First-principles data

Within scalar-relativistic r²SCAN, a neutral Ta atom interacting with a neutral Bi atom in vacuum (lowest electronic state found, positive when Bi carries the partial positive charge) is found to have a dipole moment at a separation of 0.45 Å of 0.48 D, a dipole moment at a separation of 0.5 Å of -2.97 D, a dipole moment at a separation of 0.6 Å of -5.94 D, a dipole moment at a separation of 0.7 Å of -5.28 D, a dipole moment at a separation of 0.8 Å of -4.64 D and a dipole moment at a separation of 0.9 Å of -4.49 D. Within scalar-relativistic r²SCAN, an isolated pair of neutral N and Mn atoms (lowest electronic state found, positive if the Mn end is positive) is found to have a dipole moment at a separation of 0.125 Å of -0.67 D, a dipole moment at a separation of 0.15 Å of -0.55 D, a dipole moment at a separation of 0.2 Å of -2.81 D, a dipole moment at a separation of 0.25 Å of -2.23 D, a dipole moment at a separation of 0.3 Å of -2.00 D and a dipole moment at a separation of 0.35 Å of -2.09 D. gaseous AlH2(hfac) (hfac: hexafluoroacetylacetonate) was studied in PBE0-D3(BJ), where its molecular dipole equals 2.09 D, its highest occupied molecular orbital energy equals -8.00 eV, its calculated ε_LUMO − ε_HOMO equals 4.37 eV, its E_ZPE equals 216.6 kJ/mol and its S_m° (T = 298 K) equals 476 J/(mol K). gaseous InCl3(AsH3) was studied in PBE0-D3(BJ), where its permanent electric dipole moment equals 5.43 D, its highest occupied molecular orbital (HOMO) energy equals -8.81 eV, its calculated energy difference between the LUMO and the HOMO equals 6.71 eV, its vibrational zero-point energy equals 71.7 kJ/mol, its standard-state entropy at 298 K equals 428 J/(mol K) and its wavenumber of the strongest IR-active mode in the harmonic approximation equals 374 cm^-1.